First-principles data

Q: What does MACE-MPA-0 (machine-learned potential) give for the (100) tetragonal LaPtGa₃ surface [I4mm] (8.7 Å film)?
A: The surface energy is 1.03 J/m².

Task: estimate the DFT-PBEsol result for a substitutional I impurity at the Te site in monoclinic Nb₅Te [C2/m] (1 in 4).
Answer: density of states within about 0.4 eV of the Fermi level 0.815 states/eV per atom

Task: estimate the DFT-PBEsol result for the (010) monoclinic InGa₃AsSb₃ surface [Cm] (13.8 Å film).
Answer: surface energy 0.42 J/m²

Q: What does DFT-HSE06 give for tetragonal SrNi₄P₂ [P4₂/mnm]?
A: The calculated band gap is 0.00 eV.

Task: estimate the DFT (LDA) result for a substitutional Ga impurity at the Nb site in cubic double perovskite strontium aluminum niobate (1 in 4) (remark: doubtful: it includes the strain energy of another functional's geometry).
Answer: substitution energy 7.68 eV

Q: What does r2SCAN+rVV10 give for a neutral Hg monovacancy (site 7 of 7) in monoclinic Hg₇Se₂Te₅ [Cm] (42-atom cell, from the pure elements)?
A: The defect formation energy is 1.49 eV.

Q: What does HSE12s give for the (010) surface of RaAg2SnS4 [I222] (10.8 Å film) (remark: doubtful: it includes the strain energy of another functional's geometry)?
A: The surface energy is 0.23 J/m².

Task: estimate the PET-MAD-S 1.6 (machine-learned potential) result for Al substituting for Nb in NbAu2 [P6/mmm] (1 in 9).
Answer: substitution energy 0.07 eV

Q: What does MS0 give for the (110) monoclinic BaCu₄P₂ surface [C2/m] (3.8 Å film)?
A: The work function is 3.78 eV.

Q: What does DFT-PBEsol give for Zn substituting for Ga in LiAgGa2S4 [I-42m] (1 in 8) (remark: doubtful)?
A: The net spin moment of the cell is 0.952 μB.

Task: estimate the DFT-HSE06 result for the (110) surface of FePt2Zn [P4/mmm] (3.9 Å film) (remark: doubtful: it includes the strain energy of another functional's geometry).
Answer: surface energy 1.86 J/m²

Task: estimate the DFT-r2SCAN result for a neutral Ir monovacancy in orthorhombic Ir₂AuZn₄ [Cmmm] (28-atom cell, from the pure elements).
Answer: defect formation energy 1.20 eV

Task: estimate the revTPSS result for the (010) surface of CaAl2O4 [P21/m] (9.4 Å film).
Answer: electron affinity 1.16 eV

Q: What does r2SCAN+D3(BJ) give for orthorhombic YPdGa₂ [Cmcm]?
A: The density of states within about 0.2 eV of the Fermi level is 0.381 states/eV per atom.

Task: estimate the r2SCAN-L result for monoclinic Ag₂CuIn₄ [C2/m].
Answer: density of states within about 0.2 eV of the Fermi level 0.381 states/eV per atom

Task: estimate the DFT-r2SCAN result for the (100) tetragonal BaAu₂InSn surface [I4̄m2] (9.3 Å film).
Answer: surface energy 0.68 J/m²

Task: estimate the DFT-HSE06 result for rhombohedral RbBrF₂ [R3̄m].
Answer: energy of formation -1.81 eV per atom

Q: What does DFT-r2SCAN give for the (110) surface of RbClF [I4/mmm] (8.4 Å film)?
A: The ionization potential is 6.47 eV.

Q: What does DFT-PBEsol give for a substitutional Fe impurity at the Mg site in tetragonal MgTa₂O₆ (magnesium tantalate) [P4₂/mnm] (1 in 4)?
A: The net spin moment of the cell is 4 μB and the largest spin moment on one atom is 3.437 μB.

Q: What does DFT-HSE06 give for the (001) monoclinic La₂Ni₃Si₂ surface [C2/m] (11.9 Å film)?
A: The calculated band gap is 0.00 eV.

Q: What does DFT-HSE06 give for rhombohedral La₆SeSO₆ [R3]?
A: The energy of mixing from La3SO3 and La3SeO3 in the R-3 structure is 2.662 meV/atom.

Q: What does DFT-r2SCAN give for a neutral Ti-on-Co antisite (6-fold site) in inverse spinel cobalt orthotitanate [Imma] (28-atom cell) (remark: not the ground state)?
A: The mean outward shift of the defect site's first shell of neighbours is -0.110 Å and the largest shift of a host atom is 0.148 Å.

Task: estimate the DFT-PBEsol result for a substitutional Bi impurity at the Ta site (site 3 of 3) in trigonal Ta₃Nb₄N₇ [P3m1] (16.7% Bi) (remark: doubtful).
Answer: net spin moment of the cell 0.149 μB and largest spin moment on one atom 0.024 μB

Task: estimate the DFT-r2SCAN result for a substitutional Si impurity at the Al site in tetragonal HfGaAl₂ [I4/mmm] (1 in 18).
Answer: density of states within about 0.4 eV of the Fermi level 0.260 states/eV per atom